crystal  system  method  remark  nearest-neighbour Co_ads–Si_surf distance [angstrom]  shortest bond between an Co atom of the adsorbate and an Co atom of the surface [angstrom]  nearest-neighbour C_ads–Co_surf distance [angstrom]  nearest-neighbour N_ads–Co_surf distance [angstrom]  nearest-neighbour O_ads–Si_surf distance [angstrom]  maximum Co–C bond distance in the adsorbate [angstrom]
Co(CO)3(NO) adsorbed on Co/Si-terminated CoSi(100) precovered with 3.4 CO per nm²  1.17 nm² cell  rev-vdW-DF2  an adsorbed state may be short-lived; it may split as it lands  2.30  2.68  1.82  1.85  1.80  2.14